DFT results

According to r2SCAN, MnFe5B3 in Cmcm, No. 63 (remark: the magnetic order is undecided) has a magnitude of the spin polarisation of the Fermi-level density of states of 30 % and an E(lowest non-FM order) − E(FM) of 3 meV per magnetic atom.
At the r2SCAN level, Nb2O3 in R-3c, No. 167 shows a magnitude of the spin polarisation of the Fermi-level density of states of 35 % and an E(lowest non-FM order) − E(FM) of 18 meV per magnetic atom.